{"formula": "corundum (Al2O3)", "case": "point defect Ir_Al", "xc": "r2SCAN", "remark": "this charge state isn't settled", "nearest-neighbour distance d_NN of Ir (neighbour: O), charge +3 [Å]": 1.89, "displacement of Ir from the lattice site in charge state +3 [Å]": 0.07, "nearest-neighbour distance d_NN of Ir (neighbour: O), charge +2 [Å]": 1.93, "displacement of Ir from the lattice site in charge state +2 [Å]": 0.06, "nearest-neighbour distance d_NN of Ir (neighbour: O), charge +1 [Å]": 1.98, "displacement of Ir from the lattice site in charge state +1 [Å]": 0.05}
{"formula": "zircon-type ZrSiO4", "case": "point defect Ir_Zr", "xc": "DD-RSH-CAM", "nearest-neighbour distance d_NN of Ir (neighbour: O), charge -1 [Å]": 1.99, "displacement of Ir from the lattice site in charge state -1 [Å]": 0.48, "nearest-neighbour distance d_NN of Ir (neighbour: O), charge -2 [Å]": 2.10, "displacement of Ir from the lattice site in charge state -2 [Å]": 0.46, "nearest-neighbour distance d_NN of Ir (neighbour: O), charge -3 [Å]": 2.07, "displacement of Ir from the lattice site in charge state -3 [Å]": 0.72}
{"formula": "cubic In2O3", "case": "point defect Ir_In, Wyckoff 8a site, 6-fold coordinated by O, mean neighbour distance 2.18 Å", "xc": "DD-RSH-CAM", "nearest-neighbour distance d_NN of Ir (neighbour: O), charge +4 [Å]": 1.90, "displacement of Ir from the lattice site in charge state +4 [Å]": 0.01, "nearest-neighbour distance d_NN of Ir (neighbour: O), charge +2 [Å]": 1.90, "displacement of Ir from the lattice site in charge state +2 [Å]": 0.00, "nearest-neighbour distance d_NN of Ir (neighbour: O), charge +1 [Å]": 2.00, "displacement of Ir from the lattice site in charge state +1 [Å]": 0.00}
{"formula": "rutile SnO2", "sg": "P42/mnm", "case": "Ir on Sn's site", "xc": "r2SCAN", "nearest-neighbour distance d_NN of Ir (neighbour: O), charge 0 [Å]": 1.99, "displacement of Ir from the lattice site in charge state 0 [Å]": 0.01}